Calculated properties

Ba2PrRuO6 in C2/m, no. 12 | r²SCAN | Curie-Weiss temperature Θ_CW (4f moments not included) -209 K
ErCu3O2(SeO3)2Cl francisite | r2SCAN+U | Curie-Weiss temperature Θ_CW (4f moments not included) 61 K
NdFeSi2 in Cmcm, no. 63 | r²SCAN (remark: With all its spins parallel, the crystal lies 4.0 meV per spin above this order in r2SCAN, which is far less than in the model. So its spins don't follow the model, and none of these values can be relied on) | Curie-Weiss temperature Θ_CW (4f moments not included) -479 K
double perovskite LiPr2IrO6 | r²SCAN | Curie-Weiss temperature Θ_CW (4f moments not included) 18 K
TmTcF7 in P21, no. 4 | r²SCAN | Curie-Weiss temperature Θ_CW (4f moments not included) -10 K
PrCrTeO6 in P-31c, no. 163 | r2SCAN+U | Curie-Weiss temperature Θ_CW (4f moments not included) -27 K
NaNd2RuO6 in P21/c, no. 14 | r²SCAN | Curie-Weiss temperature Θ_CW (4f moments not included) -59 K
Er2CoAl3 in P63/mmc, no. 194 | r²SCAN | Curie-Weiss temperature Θ_CW (4f moments not included) -80 K